DFT results

F-43m InAs(110) on a P21/m HfSe3(001) substrate was studied in r²SCAN+rVV10, where its work per unit area to separate the interface into two free surfaces equals 0.236 J/m², its minimum interfacial distance equals 3.41 Å and its interface dipole equals 0.158 eV.
I4/mmm SrGa4(112) on R-3m NaScO2(10-14) was studied in r²SCAN+rVV10 (remark: this method failed a lab check: work of separation), where its work per unit area to separate the interface into two free surfaces equals 0.659 J/m².
monolayer GaTe in contact with Ti2CCl2 was studied in r²SCAN+rVV10, where its unrelaxed interfacial cleavage energy equals 0.227 J/m², its interfacial spacing equals 3.64 Å, its work function Φ of the contact equals 4.37 eV and its VL shift on addition of the two-dimensional layer equals 0.0481 eV.
BaTiO3/LaScO3 on KNbO3(001) was studied in a dielectric-dependent hybrid with spin–orbit coupling, where its valence band lineup (BaTiO3 measured from LaScO3) equals 0.209 eV, its calculated E_g(BaTiO3) equals 3.18 eV and its calculated E_g(LaScO3) equals 6.20 eV.
R-3m CuInO2(11-20) on a Pm-3m SrTiO3(110) substrate was studied in r²SCAN+rVV10, where its work per unit area to separate the interface into two free surfaces equals 1.46 J/m², its minimum interfacial distance equals 2.01 Å and its interface dipole equals 0.0708 eV.
the junction between Ge and Al0.1875Ga0.8125As0.1875P0.375Sb0.4375 on GaAs(110) was studied in HSE06 with spin–orbit coupling, where its valence band lineup (Ge measured from Al0.1875Ga0.8125As0.1875P0.375Sb0.4375) equals 0.280 eV and its calculated E_g(Ge) equals 0.711 eV.
Within r²SCAN+rVV10, I-42d ZnSnAs2(110) on a Fm-3m Cs2ZrCl6(110) substrate is found to have a work per unit area to separate the interface into two free surfaces of 0.129 J/m², a minimum interfacial distance of 3.34 Å and an interface dipole of 0.0773 eV.
Within r²SCAN+rVV10, P-3m1 Ag2F(10-10) on P-3m1 CaMg2As2(10-11) (remark: this method failed a lab check: work of separation) is found to have a work per unit area to separate the interface into two free surfaces of 1.74 J/m².